Calculated properties

compound & space group & case & functional & result \\
\hline
rhombohedral Ga2Cd2O5 & R3m & +3.6% shear deformation between [0001] and [11-20] & BEEF-vdW & strain energy per atom 1.173 meV/atom; tangential stress 0.773 GPa \\
hexagonal WV2CrN4 & P-6m2 & uniaxial strain ∥ [0001]: +3%, transverse dimensions constant & PET-OMat-S (machine-learned potential) & strain energy per atom 19.82 meV/atom; tension-positive uniaxial stress 22.69 GPa \\
orthorhombic TiZr2HfO8 & C222 & biaxial ε_∥ = -1.5%, (010) plane & DFT (LDA) & strain energy per atom 5.099 meV/atom; mean in-plane stress (negative in compression) -4.056 GPa \\
PtPd2Al & Fmmm & -1% uniaxial strain along [100] & MACE-MPA-0 (machine-learned potential) & strain energy per atom 0.350 meV/atom; tension-positive uniaxial stress -0.741 GPa \\
rhombohedral AlGa4P5 & R3m & +2.4% (0001) biaxial strain, out-of-plane dimension fixed & PET-OMAD-S+D3(BJ) (machine-learned potential) & strain energy per atom 14.04 meV/atom; mean in-plane stress (negative in compression) 4.523 GPa \\
8H-ZnS & - & biaxial ε_∥ = +2.4%, (11-20) plane & Stillinger-Weber (force field) & strain energy per atom 6.707 meV/atom; mean in-plane stress (negative in compression) 2.276 GPa \\
monoclinic Al3GaInSb5 & Cm & biaxial ε_∥ = +0.8%, (001) plane & PET-OMat-S+D3(BJ) (machine-learned potential) & strain energy per atom 0.891 meV/atom; mean in-plane stress (negative in compression) 0.589 GPa \\
rhombohedral Al2In3P2Sb3 & R3m & +1.2% [1-100] uniaxial strain & DFT-PBEsol & strain energy per atom 0.701 meV/atom; tension-positive uniaxial stress 0.771 GPa \\
hexagonal CdZnFr2As2 & P-6m2 & biaxial ε_∥ = +1%, (0001) plane & DFT-HSE06 & strain energy per atom 2.064 meV/atom; mean in-plane stress (negative in compression) 0.926 GPa \\
trigonal Ni2CoNb3Si3 & P3m1 & biaxial ε_∥ = -0.5%, (0001) plane & DFT-r2SCAN & strain energy per atom 0.786 meV/atom; mean in-plane stress (negative in compression) -1.427 GPa \\
orthorhombic AgCNS & Pnnm & +2% biaxial strain in the (001) plane & PET-OMat-S (machine-learned potential) & strain energy per atom 1.194 meV/atom; mean in-plane stress (negative in compression) 0.473 GPa \\
SnGeSe2 & C2/m & +2% uniaxial strain along [0001] & PET-MAD-S 1.6 (machine-learned potential) & strain energy per atom 1.744 meV/atom; tension-positive uniaxial stress 1.117 GPa \\
orthorhombic BiIn2S4 & Imma & +3% [010] uniaxial strain & DFT-PBEsol & strain energy per atom 2.054 meV/atom; tension-positive uniaxial stress 0.750 GPa \\
cubic Kr & Fm-3m & biaxial ε_∥ = +2%, (111) plane & r2SCAN+D3(BJ) & strain energy per atom 0.768 meV/atom; mean in-plane stress (negative in compression) 0.123 GPa \\
inverse perovskite InTi3N & - & -2.4% [001] uniaxial strain & MS-PBEl & strain energy per atom -1.989 meV/atom; tension-positive uniaxial stress -0.135 GPa \\
orthorhombic ZnCaO2 & Pmmn & biaxial ε_∥ = -2.4%, (001) plane & DFT-PBEsol & strain energy per atom 12.30 meV/atom; mean in-plane stress (negative in compression) -6.972 GPa \\
monoclinic ZrSe3 & P21/m & +1.5% shear deformation between [010] and [100] & rev-vdW-DF2 & strain energy per atom 0.398 meV/atom; tangential stress 0.352 GPa \\
monoclinic Cu2ScHfSi2 & P21/m & biaxial ε_∥ = -1.2%, (100) plane & PET-OMAD-S (machine-learned potential) & strain energy per atom 3.405 meV/atom; mean in-plane stress (negative in compression) -3.001 GPa \\
hexagonal WO3 & P6/mmm & +1.12% shear strain between [1-100] and [0001] & SOGGA & strain energy per atom 0.364 meV/atom; tangential stress 0.667 GPa \\
rhombohedral GaPbAg2La4 & R-3m & +1.2% [11-20] uniaxial strain & MACE-MPA-0 (machine-learned potential) & strain energy per atom 0.594 meV/atom; tension-positive uniaxial stress 0.551 GPa \\
monoclinic Hg4CdZnS2Se4 & Cm & biaxial ε_∥ = +3%, (100) plane & vdW-DF2 & strain energy per atom 8.806 meV/atom; mean in-plane stress (negative in compression) 1.562 GPa \\
chalcopyrite AgGaS2 & I-42d & +3% uniaxial strain along [100] & SOGGA11 & strain energy per atom -9.704 meV/atom; tension-positive uniaxial stress 0.841 GPa \\
Y3PdIn5 & P-62m & +1.5% uniaxial strain along [1-100], other dimensions held & PET-MAD-S 1.6 (machine-learned potential) & strain energy per atom 2.099 meV/atom; tension-positive uniaxial stress 1.904 GPa \\
trigonal Al3B3N3SbP2 & P31m & +1.5% (0001) biaxial strain, out-of-plane dimension fixed & PET-OMat-S (machine-learned potential) & strain energy per atom 6.131 meV/atom; mean in-plane stress (negative in compression) 5.131 GPa \\